DFT results

r2SCAN+rVV10//rev-vdW-DF2 predicts that Al(acac) adsorbed on Al-terminated Ni2Al3(10-11) (acac: acetylacetonate) (remark: the same calculation in rev-vdW-DF2 missed its lab check) has a formation energy ΔEf with respect to solid aluminum and gaseous CH4, H2O and H2 of 3.07 eV.